| Formula | System | Method | Remark | Binding energy relative to the solute's most stable bulk Ir site, negative when bound [eV] |
|---|---|---|---|---|
| interstitial O at the asymmetric 52.2° grain boundary (3 -4 0)/(2 -11 10) (Σ75) in fcc Ir | site ranked 68 of 132 from the most stable by a learned potential, 0.9 solute atoms per nm² | r2SCAN | not checked against measurements | -0.59 |